Simulation summary

compound & symmetry & theory & remark & mass density [g/cm3] & expt. \\
\hline
TiFe$_4$Si$_2$ & P4$_2$/mnm & r2SCAN meta-GGA & - & 6.13 & - \\
LaSbTe & P4/nmm & r2SCAN+rVV10 & - & 6.92 & - \\
C10H12FeN6O2PdS4 & P-1 & r2SCAN+rVV10 & - & 2.04 & - \\
2H-SrCoO$_3$ & - & r2SCAN+U & elastically unstable & 5.43 & SrCoO3 (perovskite, Pm-3m): density 5.605 g/cm³ (from unit-cell volume) \\
PdPtCuSn & F$\bar{4}$3m & r2SCAN meta-GGA & elastically unstable & 13 & - \\
Ti$_5$Mn$_4$Au & P4/mmm & r2SCAN meta-GGA & - & 7.65 & - \\
MnNiPt6 & P4/mmm & r2SCAN meta-GGA & - & 18.2 & - \\
CaAl$_4$ & I4/mmm & r2SCAN meta-GGA & - & 2.34 & CaAl4 (phase not stated): density 2.33 g/cm³ (X-ray density) \\
CaYAl$_3$O$_7$ & Cmm2 & r2SCAN meta-GGA & - & 3.59 & - \\
Ba$_3$SrCa$_4$ & Pmn2$_1$ & r2SCAN meta-GGA & - & 2.60 & - \\
AgCoF$_4$ & Cmmm & r2SCAN+U & elastically unstable & 4.87 & - \\
BaPbP2O7 & Pnma & r2SCAN meta-GGA & - & 4.98 & - \\
La$_5$Ir$_2$In & I4/mcm & r2SCAN meta-GGA & elastically unstable & 8.36 & - \\
W2MoTe6 & P3m1 & r2SCAN+rVV10 & - & 8.54 & - \\
rhombohedral Ba$_2$BiSbO$_6$ & - & r2SCAN meta-GGA & - & 7.41 & - \\
Ba$_3$GeO$_5$ & R3m & r2SCAN meta-GGA & - & 5.35 & Ba3GeO5 (tetragonal): density 5.79 g/cm³ \\
Sb$_5$Se$_5$S$_2$ & C2/m & r2SCAN+rVV10 & elastically unstable & 5.47 & - \\
C$_{10}$H$_{16}$ClNO & P2$_1$ & r2SCAN+rVV10 & - & 1.29 & - \\
Sr$_2$Pd$_3$AuSn$_4$ & P$\bar{4}$m2 & r2SCAN meta-GGA & - & 8.19 & - \\
Pd$_6$CuGa & P4/mmm & r2SCAN meta-GGA & elastically unstable & 11.1 & - \\
La$_4$IrPTe$_2$ & P2/m & r2SCAN+rVV10 & - & 7.02 & - \\
V$_4$W$_3$Al & Pmmm & r2SCAN meta-GGA & - & 11.3 & - \\
NiHfF$_6$ & Fm$\bar{3}$m & r2SCAN+U & - & 4.58 & - \\
BaRhF$_6$ & Fm$\bar{3}$m & r2SCAN meta-GGA & - & 3.25 & - \\
NbFe9Al2 & P4/mmm & r2SCAN meta-GGA & - & 7.27 & - \\
TiNi$_{14}$Si & P4/mmm & r2SCAN meta-GGA & - & 8.68 & - \\
tetragonal RbH$_2$PO$_4$ & - & r2SCAN meta-GGA & - & 2.91 & density 2.866 g/cm³ (tetragonal, 293 K) \\
CoPd$_3$ & R$\bar{3}$m & r2SCAN meta-GGA & - & 11.2 & - \\
AgCuCo$_2$F$_8$ & Cmmm & r2SCAN+U & - & 4.97 & - \\
LiTl & Cmce & r2SCAN meta-GGA & - & 7.88 & - \\
Ba$_2$Pd$_3$PtSb$_4$ & P$\bar{4}$m2 & r2SCAN meta-GGA & - & 8.64 & - \\
Mg$_4$Zn & I4/m & r2SCAN meta-GGA & - & 2.63 & - \\